Computed values

compound  system  method  remark  energy of the reaction-path starting point relative to the neutral dangling bond and H2O at infinite separation [eV]  apparent reaction barrier measured from the isolated neutral dangling bond and gaseous H2O [eV]  energy of the final state with respect to the neutral dangling bond plus free H2O [eV]
Si_db (back-bonded to two Si and one O) in the vicinity of the interface of HfO2/SiO2 on a Si(001) substrate (model no. 2)  0.5 Å into the Si from interface 1, the upper (001) face of Si against SiO2, total charge 0, reaction: Si• + H2O → Si-OH + H  DFT-HSE06  one path at one site in one model; the released atom ends up bonded, not free; not checked against measurements  -0.15  0.28  -1.78